- three-step thermal Ru ALD (Ru(DMBD)(CO)<sub>3</sub> → O<sub>2</sub> → H<sub>2</sub>) on Ru(0001), doses: 10 Pa for 2 s then 100 Pa for 10 s then 100 Pa for 10 s, with 5 s purges, dmbd: 2,3-dimethylbutadiene: a mean-field microkinetic model on r2SCAN+rVV10//rev-vdW-DF2 (worse than guessing on published processes) (remark: this model missed its lab check; the model has no sink for the precursor's carbon, so any that stays limits growth; no growth of Ru, with solid RuO2 favoured; that may be false, as this functional puts deposition too far uphill) net Ru GPC at 100 °C 0.00 atoms/nm²